formula & space group & case & theory & remark & energy relative to the ferromagnetic start [meV per Cr atom] \\
\hline
GaCr$_2$BaO$_8$ & P-3 & NM calculation & TM & doubtful: it includes the strain energy of another functional's geometry & 57.09 \\
Cr$_3$Sr$_2$As$_2$O$_2$ & I4/mmm & NM calculation & MS1 & doubtful: it includes the strain energy of another functional's geometry & 833.1 \\
CrLiCs$_2$H$_6$ & P-3m1 & AFM stacking of FM (0001) layers & LDA+SOC & doubtful: it includes the strain energy of another functional's geometry & 1.07 \\
CrAl2 & Pnma & no spin & LDA & doubtful: it includes the strain energy of another functional's geometry & 26.16 \\